Computed values

With r2SCAN-D4//ωB97X-D3(BJ), we obtain for the gas-phase dissociative ionization e⁻ + Ti(NH2)2(NMe2) → Ti(NH2)2 + NMe2⁺ + 2 e⁻ (remark: not checked against measurements; a ground state's spin is unsure; the ion is taken intact, though it has a lower isomer) a thermochemical threshold energy at 0 K of 12.12 eV.
With r2SCAN-D4//ωB97X-D3(BJ), we obtain for dissociative electron attachment to gas-phase WCl2Br2 yielding Cl⁻ and WClBr2 (remark: not checked against measurements) a thermochemical threshold energy at 0 K of 0.49 eV.
With r2SCAN, we obtain for an added O atom (bonded to 2 Hf at 2.03 to 2.17 Å and 2 Ti at 2.07 to 2.51 Å; 2.0 Å into the monoclinic HfO2(010) from the electrode's outer plane) at interstitial O (2.0 Å into the monoclinic HfO2(010) from the electrode's outer plane) in a stack of monoclinic HfO2(010) between TiN(001) electrodes with 3.7 more O per nm² (remark: one small model of the interface; includes a wider rearrangement of the stack) a Bader charge of O (ground state) of -1.31 e and a gain of electrons on the atom with a core hole (in the bands within about 1 eV of the Fermi level) of 0.00.
Calculations on O_i in monoclinic zirconium dioxide (space group No. 14) (in its lowest form at each charge) with r2SCAN (remark: not checked against measurements) yield a lowest principal value of the elastic dipole (positive if it expands the crystal) (charge +2, Fermi level at the valence band top) of 2.1 eV, a middle principal value of the elastic dipole (positive if it expands the crystal) (charge +2, Fermi level at the valence band top) of 6.3 eV and a highest principal value of the elastic dipole (positive if it expands the crystal) (charge +2, Fermi level at the valence band top) of 9.7 eV.
Calculations on an O atom (bonded to 1 In and 3 Zn; 2.87 Å from the defect) at an O vacancy (charge +2; the missing O was bonded to 2 In and 2 Zn; nearest metals In at 2.1 Å, Zn at 2.6 Å, Zn at 2.6 Å, In at 2.7 Å and Zn at 3.2 Å) in non-crystalline In-Zn oxide of metal composition In:Zn = 1:3 with r2SCAN (remark: not checked against measurements; a learned potential made the glass; includes a lasting rearrangement of the glass; without the cell's charged background, about 0.2 eV higher per unit of positive charge; with the core hole its sign may differ) yield an initial-state O 1s binding-energy shift (relative to its element's mean in the defect-free film) of -0.30 eV and an initial-state O 1s binding-energy shift (relative to the same atom without the defect) of -0.10 eV.
With transition-state theory on r2SCAN+rVV10, we obtain for the reaction [C2H5O]* + Mo(cht)(CO)3 → [C2H5O]Mo(cht)(CO)2* + CO (Mo(cht)(CO)3 = tricarbonyl(cycloheptatriene)molybdenum) at a full inhibitor layer of ethanol (bound by EtOH + OH* → C2H5O* + H2O; 5.4 per nm²) on a-Al2O3 slab with 7.2 surface OH per nm² (1.11 nm² cell, gas at 10 Pa) (remark: not checked against measurements; a spectator ligand has slipped on or left its metal; an unconfirmed saddle; one patch of a glass that a learned potential made; the slab has a lower form; with estimated vibrations) a Arrhenius activation energy of the reaction from the adsorbed state (250 °C) of 2.43 eV, a log10 of the prefactor of the reaction from the adsorbed state in s⁻¹ (250 °C) of 11.8, a log10 of the rate constant of the reaction from the adsorbed state in s⁻¹ (250 °C) of -11.6, a log10 of the reverse rate constant in s⁻¹ (250 °C) of 7.5 and a log10 of the reaction probability per collision (250 °C) of -24.1.
With r2SCAN, we obtain for NiSi (space group Pnma) (MnP-type structure, axes b < a < c, in shear on (010) along [001], other stresses relaxed) a volume change (at 12.2% shear strain) of 1.3 % and a volume change (at 14% shear strain) of 1.8 %.
Calculations on an O atom (bonded to 4 Zn; 3.46 Å from the defect) at interstitial H (charge -1; as a hydroxyl; nearest metals Zn at 2.7 Å, In at 2.7 Å, In at 2.8 Å, Zn at 2.8 Å and In at 3.0 Å) in amorphous In-Zn oxide (In:Zn = 1:1) with r2SCAN (remark: not checked against measurements; a learned potential made the glass; it may ionize in a larger cell; metals trap two of the electrons, and in HSE06 such forms are almost never as stable as charge +1; includes a lasting rearrangement of the glass; without the cell's charged background, about 0.2 eV higher per unit of positive charge; with the core hole its sign may differ) yield an initial-state O 1s binding-energy shift (relative to its element's mean in the defect-free film) of 0.12 eV and an initial-state O 1s binding-energy shift (relative to the same atom without the defect) of 0.11 eV.
With r2SCAN + Boltzmann transport with a constant relaxation time, we obtain for YMgPd intermetallic (space group No. 189) (r2SCAN structure) (remark: this method missed its lab check on Hall coefficients for a constant mean free path; the mean Hall coefficient's sign depends on the scattering that is assumed; so anisotropic that a polycrystal's value can lie far from the mean) an ordinary weak-field Hall coefficient at 295 K (negative if electron-like) (field along a) of -0.930 ×10⁻¹⁰ m³/C, an ordinary weak-field Hall coefficient at 295 K (negative if electron-like) (field along c) of -8.74 ×10⁻¹⁰ m³/C and an ordinary weak-field Hall coefficient at 295 K (negative if electron-like) (averaged over directions) of -3.53 ×10⁻¹⁰ m³/C.
Calculations on Si substitution for Ti at the (011) TB of C54 TiSi2 (one antisite atom per 1.13 nm², with a the shortest axis and c the longest) with RPBE (remark: not checked against measurements) yield a segregation energy from a substitutional site in bulk TiSi2 (negative if bound) (most stable site) of -0.79 eV.
With optB88-vdW//rev-vdW-DF2, we obtain for CH3CCH on Mo(110) (remark: the same calculation in rev-vdW-DF2 missed its lab check on binding energies) a harmonic free energy of adsorption at 10 Pa (200 °C) of -2.58 eV, a harmonic free energy of adsorption at 10 Pa (300 °C) of -2.31 eV and a harmonic free energy of adsorption at 10 Pa (400 °C) of -2.04 eV.
Calculations on the elementary step SiBr2Cl* + * → SiBr2* + Cl* on NbSi2(10-12) with Si termination with harmonic transition-state theory on optB88-vdW//rev-vdW-DF2 (remark: the same calculation in rev-vdW-DF2 missed its lab check on barriers) yield a log10 of the forward rate constant in s⁻¹ (200 °C) of 10.0, a log10 of the forward rate constant in s⁻¹ (300 °C) of 10.4, a log10 of the forward rate constant in s⁻¹ (400 °C) of 10.7 and a log10 of the backward rate constant in s⁻¹ (300 °C, per site at unit coverages) of 8.3.
With HSE06, we obtain for the Ge_Si–H_i complex in 4H-silicon carbide (4H polytype, charge 0, spin 1/2, on the quasi-cubic site of Si, about Cs symmetry, nucleus: Si with 4 C at 1.88 to 1.89 Å, 3.95 Å from the atom with the most spin) (remark: this charge is never the stable one; the isotropic part lacks core polarization) an isotropic ²⁹Si hyperfine coupling a of -25.5 MHz and an axial ²⁹Si hyperfine coupling b (A∥ = a + 2b) of -3.74 MHz.
With r2SCAN, we obtain for substitutional Bi solute on the N site at the (0001) deformation fault (I2) in aluminum nitride (space group No. 186) (charge 0) a Bader charge of Bi (on the site nearest the fault plane) of -2.10 e, a distance from Bi to its nearest atom (on the site nearest the fault plane) of 2.388 Å, a Bader charge of Bi (far from the fault) of -2.14 e, a distance from Bi to its nearest atom (far from the fault) of 2.392 Å and a relaxation volume (far from the fault) of 26.1 Å³.
With HISS, we obtain for V_O with added N near the a-Al2O3/a-InGa3Zn2O8 interface (0.7 Å into the amorphous Al2O3 from interface 1) (remark: one site in one model; includes a wider rearrangement of the stack; not checked against measurements) a binding energy (positive if bound) relative to a free N atom (charge +1 before and after) of 4.75 eV.
Calculations on the etch step *SnF + *O + HF(g) + HF(g) → *SnF-F + *O-H + HF(g) (HF splitting its H-F bond over SnF and O, with a second HF as the proton's relay) on fluorinated rutile SnO2(110), with 4.7 terminal F and 4.7 bridging F per nm² (1.29 nm² cell) with HSE06-D3(BJ)//r2SCAN+rVV10 (remark: not checked against measurements; other bonds change too; sensitive to the slab's thickness; the product isn't quite the equation's) yield a reaction energy (from the separated reactants to the separated products) of 1.11 eV, a reaction energy (from the separated reactants to the adsorbed products, before desorption) of 0.58 eV and a desorption energy of the gaseous product of 0.53 eV.
Calculations on layered hexagonal (held flat) GaN with Ca on 16.7% of the cation sites and Ta on 8.33% of the cation sites (stress-free, one quasi-random Ga36Ca8Ta4N48 cell) with HSE06 on r2SCAN+rVV10 geometries (remark: not checked against measurements) yield an energy relative to the wurtzite phase of 333.0 meV per formula unit.
Calculations on the gas-phase dissociative electron attachment e⁻ + Si(SiMe3)F3 → SiF3⁻ + SiMe3 with PBE0-D3(BJ)//ωB97X-D3(BJ) (remark: not checked against measurements) yield a thermochemical threshold energy at 0 K of 1.34 eV.
With optB88-vdW//rev-vdW-DF2, we obtain for atomic Si adsorbed on Si-terminated CoSi2(111) precovered with 16.1 Si per nm² (1.49 nm² cell) (remark: the same calculation in rev-vdW-DF2 missed its lab check on clean surfaces; the clean surface's cell may differ in width) a change in adsorption energy from the clean surface (positive if weaker) of 0.46 eV.
Calculations on a P atom (in C4H10O3P; bonded to 3 O and C) of reacted BuPO3H2 (split into C4H10O3P (on Hf) and H (on O)) on hydroxylated monoclinic HfO2(-111) surface (2.3 terminal OH/nm², 2.3 bridging OH/nm²) (coverage 0.76 per nm²) with HSE06 ΔSCF on r2SCAN+rVV10 geometries (remark: its lab check passed, but had no case like this; other products may be lower) yield a core-level P 2p3/2 binding energy (from the vacuum level of the adsorbate-free surface, calibrated to one measured line) of 138.47 eV.
Calculations on the gas-phase reaction AlH2F → AlF + H2 with transition-state theory on PBE0-D3(BJ)//ωB97M-V with Lindemann falloff (remark: the same calculation in ωB97M-V missed its lab check on main-group rates) yield a log10 of the rate constant in s⁻¹ (300 °C, in 100 Pa of N2) of -17.7.
With r2SCAN on HSE06 geometries, we obtain for Cr_Si in alpha-quartz silica (charge 0, spin 1, about C2 symmetry, nucleus: Si with 4 O at 1.61 to 1.62 Å, 3.13 Å from the atom with the most spin, mean of 2 alike, the lower in isotropic coupling's size of 2 such) (remark: the isotropic part lacks core polarization) an isotropic ²⁹Si hyperfine coupling a of -5.39 MHz and an axial ²⁹Si hyperfine coupling b (A∥ = a + 2b) of -0.82 MHz.
With CCSD(T)//ωB97X-D3(BJ), we obtain for dissociative electron attachment to gas-phase HNSi yielding SiN⁻ + H (parent molecule: iminosilylene) (remark: not checked against measurements) a thermochemical threshold energy at 0 K of 2.39 eV.
With transition-state theory on r2SCAN+rVV10, we obtain for the reaction Si-C + H2O → Si-OH + H-C of one molecule with one Si-C bond in CH2-bridged OSG (SiCOH) with CH2 at 25% of the bridging sites (modeled as Si32C16O48H32) (at one 1.86 Å bond picked for a low transition state, with the attacked Si bonded to 3 O and 1 C, and the leaving C to 2 H and 2 Si at angles of 110°, 110° and 112° to the bond) (remark: not checked against measurements; the glass is a bond-switching model; no tunnelling or back reaction) a log10 of the prefactor in s⁻¹ (including the zero-point term, 25 °C) of 12.9, a log10 of the rate constant in s⁻¹ (once the molecule is beside the bond, 400 °C) of -3.2, a log10 of the rate per bond in s⁻¹ (in equilibrium with the gas at 1 bar, 400 °C) of -5.8, a log10 of the prefactor in s⁻¹ (including the zero-point term, 400 °C) of 11.7, a log10 of the rate constant in s⁻¹ (once the molecule is beside the bond, 900 °C) of 2.8 and a log10 of the rate per bond in s⁻¹ (in equilibrium with the gas at 1 bar, 900 °C) of -1.0.